{"compound": "rhombohedral cadmium selenide", "space_group": "R3m", "system": "p-type conduction", "method": "HSE06 + SOC", "peak thermoelectric power factor per relaxation time at room temperature [×10¹⁰ W/(m K² s)]": 5.9, "peak thermoelectric power factor per relaxation time at 600 K [×10¹⁰ W/(m K² s)]": 16, "peak thermoelectric power factor per relaxation time at 900 K [×10¹⁰ W/(m K² s)]": 30}
{"compound": "In4S3", "space_group": "Pnnm", "system": "holes", "method": "r2SCAN + SOC", "remark": "The undoped crystal's own electrons and holes change the coefficient by 10 μV/K or more up to 10¹⁸ per cm³ at 900 K, and the second set's often at heavier doping and lower temperature too. Those values hang on the gap, and on giving electrons and holes the same relaxation time. r2SCAN usually makes a gap too narrow. HSE06 gives these bands a gap of 1.03 eV", "peak relaxation-time-normalized power factor at room temperature with S at least 100 μV K⁻¹ in absolute value [×10¹⁰ W/(m K² s)]": 3.9}
{"compound": "Al3AsTe3", "space_group": "Cm", "method": "r2SCAN+rVV10 and r2SCAN", "electron Fröhlich coupling constant": 0.419, "electron-polaron binding energy Eb [meV]": 14, "e⁻ polaron eff. mass [m0]": 0.38, "hole Fröhlich parameter αh": 0.607, "polaron binding energy for holes [meV]": 21, "polaron-renormalized hole effective mass [m0]": 0.86}
{"compound": "monoclinic Ca₂CoO₆Zr", "space_group": "P2₁/c", "method": "r2SCAN+U", "√⟨u²⟩ per Cartesian component for Ca at 0 K [Å]": 0.049, "√⟨u²⟩ per Cartesian component for Co at 0 K [Å]": 0.032, "√⟨u²⟩ per Cartesian component for Zr at 0 K [Å]": 0.032, "√⟨u²⟩ per Cartesian component for O at 0 K [Å]": 0.056}
{"compound": "orthorhombic CaO₄Y₂", "space_group": "Cmcm", "system": "temperature: 300 K", "method": "DFT-r2SCAN", "κL [W/(m·K)]": 5.3, "isotope-pure lattice thermal conductivity (LTC) [W/(m·K)]": 5.3, "lattice thermal conductivity of a polycrystal with 100 nm grains [W/(m·K)]": 4.2, "lattice contribution to the thermal diffusivity [mm²/s]": 2.2, "CV per unit volume [MJ/(m³ K)]": 2.43, "Cv-weighted anharmonic phonon linewidth as % of frequency": 2.9}
{"compound": "CaSb2F12", "space_group": "P-1", "system": "holes", "method": "r2SCAN + SOC", "remark": "The holes are so heavy that they may hop rather than move in bands, which the calculation assumes", "Seebeck coefficient at room temperature and a carrier concentration of 1e+18 cm⁻³ [μV/K]": 871, "Seebeck coefficient at room temperature and a carrier concentration of 1e+19 cm⁻³ [μV/K]": 672, "Seebeck coefficient at room temperature and a carrier concentration of 1e+20 cm⁻³ [μV/K]": 474, "Seebeck coefficient at room temperature and a carrier concentration of 1e+21 cm⁻³ [μV/K]": 276}
{"compound": "Cu2WO4", "space_group": "P-1", "system": "electrons", "method": "HSE06 + SOC", "remark": "The electrons are so heavy that they may hop rather than move in bands, which the calculation assumes", "Seebeck coefficient at 600 K and a carrier concentration of 1e+18 cm⁻³ [μV/K]": -763, "Seebeck coefficient at 600 K and a carrier concentration of 1e+19 cm⁻³ [μV/K]": -565, "Seebeck coefficient at 600 K and a carrier concentration of 1e+20 cm⁻³ [μV/K]": -366, "Seebeck coefficient at 600 K and a carrier concentration of 1e+21 cm⁻³ [μV/K]": -170}
{"compound": "VMoO5", "space_group": "P4/n", "method": "PBEsol+U", "ε_inf": 4.93, "lattice contribution to the static dielectric constant": 3.49, "refractive index n": 2.22, "double refraction": 0.304, "reflectivity below the band gap": 0.143, "αel [Å³ per formula unit]": 12.9}
{"compound": "monoclinic Mg₂S₃Zn", "space_group": "Cc", "method": "DFT-r2SCAN", "stiffness coefficient c44 [GPa]": 21.9, "stiffness coefficient c55 [GPa]": 21.0, "stiffness coefficient c66 [GPa]": 28.6, "stiffness coefficient c15 [GPa]": 10.9, "stiffness coefficient c25 [GPa]": -10.2, "stiffness coefficient c35 [GPa]": -0.3}
{"compound": "Cs2YbCl4", "space_group": "I4/mmm", "method": "r2SCAN+rVV10", "rms vibrational amplitude of cesium in the c direction at 298 K [Å]": 0.144, "root mean square atomic displacement (Cs, ⊥ c, 298 K) [Å]": 0.185, "rms vibrational amplitude of ytterbium in the c direction at 298 K [Å]": 0.137, "root mean square atomic displacement (Yb, ⊥ c, 298 K) [Å]": 0.108, "rms vibrational amplitude of chlorine in the c direction at 298 K [Å]": 0.171, "root mean square atomic displacement (Cl, ⊥ c, 298 K) [Å]": 0.186}
{"compound": "cubic Al₆Cd₄O₁₂Te", "space_group": "I4̄3m", "system": "p-type conduction", "method": "r2SCAN + SOC", "remark": "The holes are so heavy that they may hop rather than move in bands, which the calculation assumes", "Seebeck coefficient at 900 K and a carrier concentration of 1e+18 cm⁻³ [μV/K]": 811, "Seebeck coefficient at 900 K and a carrier concentration of 1e+19 cm⁻³ [μV/K]": 612, "Seebeck coefficient at 900 K and a carrier concentration of 1e+20 cm⁻³ [μV/K]": 414, "Seebeck coefficient at 900 K and a carrier concentration of 1e+21 cm⁻³ [μV/K]": 209}
{"compound": "scheelite hafnium germanate", "system": "temperature: 600 K", "method": "DFT-r2SCAN", "median mean free path of heat-carrying phonons [nm]": 25, "median vg of heat-carrying phonons [km/s]": 3.2, "thermal-conductivity-weighted median phonon lifetime [ps]": 6.2}
{"compound": "monoclinic N₂NiSe₂", "space_group": "C2/m", "method": "HSE06 + SOC", "relaxation-time-normalized electrical conductivity of the undoped crystal along its most conductive axis at room temperature [×10¹⁸ per Ω m s]": 0.037, "relaxation-time-normalized electrical conductivity of the undoped crystal along its most conductive axis at 600 K [×10¹⁸ per Ω m s]": 1.6, "relaxation-time-normalized electrical conductivity of the undoped crystal along its most conductive axis at 900 K [×10¹⁸ per Ω m s]": 6.1, "σ2/τ (undoped, 300 K) [×10¹⁸ per Ω m s]": 0.036, "σ2/τ (undoped, 600 K) [×10¹⁸ per Ω m s]": 1.5, "σ2/τ (undoped, 900 K) [×10¹⁸ per Ω m s]": 5.8}
{"compound": "monoclinic CuPdRbSe₅", "space_group": "P2₁/m", "method": "r2SCAN + SOC", "remark": "The undoped crystal's own electrons and holes change the coefficient by 10 μV/K or more up to 10¹⁸ per cm³ at 900 K, and the second set's often at heavier doping and lower temperature too. Those values hang on the gap, and on giving electrons and holes the same relaxation time. r2SCAN usually makes a gap too narrow. HSE06 gives these bands a gap of 1.75 eV", "intrinsic thermopower at 600 K with a scattering rate proportional to the density of states [μV/K]": -411, "intrinsic thermopower at 900 K with a scattering rate proportional to the density of states [μV/K]": -335}
{"compound": "orthorhombic ClNZn₂", "space_group": "Pna2₁", "method": "DFT-r2SCAN", "NLO coefficient d_powder [pm/V]": 3.00, "largest nonlinear optical coefficient d with fundamental and second harmonic polarised in the same direction [pm/V]": 6.06, "Miller's ratio [pm/V]": 0.080}
{"compound": "triclinic C₂H₅KN₃O₄PS", "space_group": "P1̄", "system": "p-type conduction", "method": "HSE06 + SOC", "remark": "The holes are so heavy that they may hop rather than move in bands, which the calculation assumes", "Seebeck coefficient at 900 K and a carrier concentration of 1e+18 cm⁻³ [μV/K]": 822, "Seebeck coefficient at 900 K and a carrier concentration of 1e+19 cm⁻³ [μV/K]": 623, "Seebeck coefficient at 900 K and a carrier concentration of 1e+20 cm⁻³ [μV/K]": 425, "Seebeck coefficient at 900 K and a carrier concentration of 1e+21 cm⁻³ [μV/K]": 224}